Simulation summary

1. Sc2BAlN4 [P3m1]: SCAN+rVV10 V/N 11.3 Å^3/atom
2. AgCu3Al2 [Cmmm]: SevenNet-0 (machine-learned potential) bulk modulus B 127 GPa